DFT results

GGA-PBEsol gives intermetallic Ni3Pd in I4/mmm, No. 139 (remark: without LO-TO splitting) a highest Γ-point phonon frequency of 277 1/cm. r2SCAN meta-GGA predicts that Cu2InAlS2Se2 in C2, No. 5 has an average volume per atom of 21 A^3/atom. GW (G₀W₀@r2SCAN) predicts that CdZrSeO6 in P312, No. 149 (constrained to the CdTiSeO6 lattice) has a computed Eg of 3.9 eV. OFR2 predicts that intermetallic NiAgIn4 in P4/mmm, No. 123 has a formation energy per atom of -0.1 eV/atom. MACE-MPA-0 (machine-learned potential) predicts that Ga4B2As3Sb3 in P3m1 (+1.5% biaxial strain in the (0001) plane) has a frequency of the lowest Γ-point optical mode (negative values denote imaginary frequencies) of 29.12 1/cm. GGA-PBEsol predicts that mercury zinc telluride (Hg3Zn2Te5) in I-4m2, No. 119 has a modulus of rigidity (Hill average) of 16.95 GPa, a VRH-averaged elastic modulus E of 45.15 GPa, an elastic stiffness c11 of 71.51 GPa, an elastic stiffness c12 of 25.19 GPa, an elastic stiffness c13 of 37.91 GPa and an elastic stiffness c33 of 58.27 GPa. MS2 predicts that gold titanium fluoride (Au2TiF6) in P-31m, No. 162 has a formation energy per atom of -1.9 eV/atom. BEEF-vdW predicts that Y4CNS2 in P2/m, No. 10 has an average volume per atom of 18 A^3/atom. DFT-LDA predicts that strontium bismuth bromide (Sr3BiBr3) in Pm-3m, No. 221 has an electron effective mass m* of 0.18 mₑ. r2SCAN+SOC predicts that indium gallium aluminum nitride (InGa2Al3N6) in P3m1, No. 156 has a computed Eg of 1.8 eV. HSE06+D3 predicts that InSiTe3 in P-31m, No. 162 has a computed Eg of 1.0 eV. TM gives YZrAs2 in R-3m an average volume per atom of 22 A^3/atom. mBEEF gives hafnium tantalum silicide (HfTa3Si2) in Fmm2, No. 42 an average volume per atom of 16 A^3/atom. optB86b-vdW predicts that intermetallic AuCu2Zn in I-4m2, No. 119 has an average volume per atom of 14 A^3/atom. r2SCAN meta-GGA gives AlB2-type scandium diboride (-1.6% (0001) biaxial strain) a frequency of the lowest Γ-point optical mode (negative values denote imaginary frequencies) of 424.5 1/cm. DFT-LDA gives KHg2InSe4 in I222 (+3% shear strain between [100] and [010]) a computed Eg of 1.2 eV.